Simulation summary

Compound, Case, Method, Remark, Segregation energy from a substitutional site in bulk W (negative if bound) (most stable site) [eV]
Re at the Σ3 (112)[1-10] symmetric tilt grain boundary in bcc W, one solute atom per 0.74 nm², DFT-PBEsol, the same calculation in r2SCAN missed its lab check, -0.25